Within r²SCAN+rVV10, Ba2CuO2Br [R-3m] is found to have a 1D u<sub>rms</sub>(Ba) at 0 K of 0.041 Å, a 1D u<sub>rms</sub>(Cu) at 0 K of 0.050 Å, a 1D u<sub>rms</sub>(O) at 0 K of 0.064 Å and a 1D u<sub>rms</sub>(Br) at 0 K of 0.052 Å.

ordered Zr<sub>0.75</sub>Ti<sub>0.25</sub>N [R-3m, No. 166] was studied in DFT (r2SCAN), where its 1D u<sub>rms</sub>(Zr) at 0 K equals 0.032 Å, its 1D u<sub>rms</sub>(Ti) at 0 K equals 0.042 Å and its 1D u<sub>rms</sub>(N) at 0 K equals 0.051 Å.

Ga<sub>5</sub>Ac<sub>3</sub>PbO<sub>14</sub> [P321, No. 150] was studied in DFT (r2SCAN), where its 1D u<sub>rms</sub>(Pb) at 0 K equals 0.029 Å, its 1D u<sub>rms</sub>(Ga) at 0 K equals 0.038 Å, its 1D u<sub>rms</sub>(Ac) at 0 K equals 0.031 Å and its 1D u<sub>rms</sub>(O) at 0 K equals 0.060 Å.

MgGeSb<sub>2</sub> [I-42d, No. 122] was studied in r²SCAN+rVV10, where its 1D u<sub>rms</sub>(Mg) at 0 K equals 0.064 Å, its 1D u<sub>rms</sub>(Ge) at 0 K equals 0.045 Å and its 1D u<sub>rms</sub>(Sb) at 0 K equals 0.043 Å.

Within DFT (r2SCAN), RbIn<sub>3</sub>Cr<sub>2</sub>O<sub>14</sub>H<sub>6</sub> [R-3m, No. 166] is found to have a 1D u<sub>rms</sub>(Rb) at 0 K of 0.051 Å, a 1D u<sub>rms</sub>(In) at 0 K of 0.037 Å, a 1D u<sub>rms</sub>(Cr) at 0 K of 0.043 Å, a 1D u<sub>rms</sub>(O) at 0 K of 0.066 Å and a 1D u<sub>rms</sub>(H) at 0 K of 0.141 Å.

Fe<sub>2</sub>MgSr<sub>4</sub>O<sub>6</sub>S<sub>2</sub> [P-4m2, No. 115] was studied in DFT (r2SCAN), where its 1D u<sub>rms</sub>(Sr) at 0 K equals 0.040 Å, its 1D u<sub>rms</sub>(Mg) at 0 K equals 0.057 Å, its 1D u<sub>rms</sub>(Fe) at 0 K equals 0.038 Å, its 1D u<sub>rms</sub>(O) at 0 K equals 0.059 Å and its 1D u<sub>rms</sub>(S) at 0 K equals 0.054 Å.

Within DFT (r2SCAN), Au<sub>2</sub>Y [I4/mmm, No. 139] is found to have a 1D u<sub>rms</sub>(Y) at 0 K of 0.038 Å and a 1D u<sub>rms</sub>(Au) at 0 K of 0.036 Å.

Within r²SCAN+U, CeH2CP2O6 [C2/m, #12] is found to have a 1D u<sub>rms</sub>(Ce) at 0 K of 0.033 Å, a 1D u<sub>rms</sub>(H) at 0 K of 0.135 Å, a 1D u<sub>rms</sub>(C) at 0 K of 0.059 Å, a 1D u<sub>rms</sub>(P) at 0 K of 0.042 Å and a 1D u<sub>rms</sub>(O) at 0 K of 0.061 Å.

Within r²SCAN+rVV10, Y<sub>2</sub>CaTe<sub>2</sub>Se<sub>2</sub> [P2/m, No. 10] is found to have a 1D u<sub>rms</sub>(Ca) at 0 K of 0.053 Å, a 1D u<sub>rms</sub>(Y) at 0 K of 0.041 Å, a 1D u<sub>rms</sub>(Te) at 0 K of 0.039 Å and a 1D u<sub>rms</sub>(Se) at 0 K of 0.044 Å.

In<sub>2</sub>SrBa<sub>2</sub>As<sub>4</sub> [C2/m, No. 12] was studied in r²SCAN+rVV10, where its 1D u<sub>rms</sub>(Ba) at 0 K equals 0.043 Å, its 1D u<sub>rms</sub>(Sr) at 0 K equals 0.044 Å, its 1D u<sub>rms</sub>(In) at 0 K equals 0.041 Å and its 1D u<sub>rms</sub>(As) at 0 K equals 0.045 Å.

CrSnP<sub>2</sub>O<sub>8</sub> [P2<sub>1</sub>/m, No. 11] was studied in r²SCAN+U, where its 1D u<sub>rms</sub>(Cr) at 0 K equals 0.045 Å, its 1D u<sub>rms</sub>(Sn) at 0 K equals 0.033 Å, its 1D u<sub>rms</sub>(P) at 0 K equals 0.040 Å and its 1D u<sub>rms</sub>(O) at 0 K equals 0.058 Å.

Within DFT (r2SCAN), LiSbO3 [Pnna] is found to have a 1D u<sub>rms</sub>(Li) at 0 K of 0.091 Å, a 1D u<sub>rms</sub>(Sb) at 0 K of 0.029 Å and a 1D u<sub>rms</sub>(O) at 0 K of 0.054 Å.

Within r²SCAN+U, RuSnCrO<sub>6</sub> [P4<sub>2</sub>nm, No. 102] is found to have a 1D u<sub>rms</sub>(Cr) at 0 K of 0.036 Å, a 1D u<sub>rms</sub>(Sn) at 0 K of 0.030 Å, a 1D u<sub>rms</sub>(Ru) at 0 K of 0.029 Å and a 1D u<sub>rms</sub>(O) at 0 K of 0.053 Å.

phoenicochroite (basic lead chromate) was studied in DFT (r2SCAN), where its 1D u<sub>rms</sub>(Pb) at 0 K equals 0.038 Å, its 1D u<sub>rms</sub>(Cr) at 0 K equals 0.045 Å and its 1D u<sub>rms</sub>(O) at 0 K equals 0.073 Å.

TaNd<sub>3</sub>O<sub>7</sub> [C222<sub>1</sub>, No. 20] was studied in DFT (r2SCAN), where its 1D u<sub>rms</sub>(Nd) at 0 K equals 0.032 Å, its 1D u<sub>rms</sub>(Ta) at 0 K equals 0.027 Å and its 1D u<sub>rms</sub>(O) at 0 K equals 0.058 Å.

La<sub>3</sub>SbN<sub>2</sub> [Pmmn, No. 59] was studied in DFT (r2SCAN), where its 1D u<sub>rms</sub>(La) at 0 K equals 0.037 Å, its 1D u<sub>rms</sub>(Sb) at 0 K equals 0.041 Å and its 1D u<sub>rms</sub>(N) at 0 K equals 0.062 Å.

VTaO<sub>4</sub> [P2<sub>1</sub>/c, No. 14] was studied in r²SCAN+U, where its 1D u<sub>rms</sub>(Ta) at 0 K equals 0.028 Å, its 1D u<sub>rms</sub>(V) at 0 K equals 0.038 Å and its 1D u<sub>rms</sub>(O) at 0 K equals 0.053 Å.

L1₁-ordered CuPt was studied in DFT (r2SCAN), where its 1D u<sub>rms</sub>(Pt) at 0 K equals 0.028 Å and its 1D u<sub>rms</sub>(Cu) at 0 K equals 0.044 Å.

Within r²SCAN+U, TiGa<sub>2</sub>CoO<sub>6</sub> [R3, No. 146] is found to have a 1D u<sub>rms</sub>(Co) at 0 K of 0.040 Å, a 1D u<sub>rms</sub>(Ga) at 0 K of 0.037 Å, a 1D u<sub>rms</sub>(Ti) at 0 K of 0.038 Å and a 1D u<sub>rms</sub>(O) at 0 K of 0.052 Å.

MnCuAsS<sub>4</sub> [Imma, No. 74] was studied in DFT (r2SCAN), where its 1D u<sub>rms</sub>(Cu) at 0 K equals 0.049 Å, its 1D u<sub>rms</sub>(Mn) at 0 K equals 0.044 Å, its 1D u<sub>rms</sub>(As) at 0 K equals 0.046 Å and its 1D u<sub>rms</sub>(S) at 0 K equals 0.052 Å.

Within DFT (r2SCAN), diiron carbide [Pnnm, No. 58] is found to have a 1D u<sub>rms</sub>(Fe) at 0 K of 0.040 Å and a 1D u<sub>rms</sub>(C) at 0 K of 0.054 Å.

YCu2InO4 [P-3m1] was studied in DFT (r2SCAN), where its 1D u<sub>rms</sub>(Y) at 0 K equals 0.038 Å, its 1D u<sub>rms</sub>(Cu) at 0 K equals 0.050 Å, its 1D u<sub>rms</sub>(In) at 0 K equals 0.035 Å and its 1D u<sub>rms</sub>(O) at 0 K equals 0.054 Å.

PtFeBiO<sub>6</sub> [P-31c, No. 163] was studied in r²SCAN+U, where its 1D u<sub>rms</sub>(Bi) at 0 K equals 0.027 Å, its 1D u<sub>rms</sub>(Fe) at 0 K equals 0.039 Å, its 1D u<sub>rms</sub>(Pt) at 0 K equals 0.025 Å and its 1D u<sub>rms</sub>(O) at 0 K equals 0.055 Å.

Within DFT (r2SCAN), CoZnSr<sub>2</sub>O<sub>2</sub>Se<sub>2</sub> [P3m1, No. 156] is found to have a 1D u<sub>rms</sub>(Sr) at 0 K of 0.043 Å, a 1D u<sub>rms</sub>(Zn) at 0 K of 0.048 Å, a 1D u<sub>rms</sub>(Co) at 0 K of 0.046 Å, a 1D u<sub>rms</sub>(O) at 0 K of 0.059 Å and a 1D u<sub>rms</sub>(Se) at 0 K of 0.043 Å.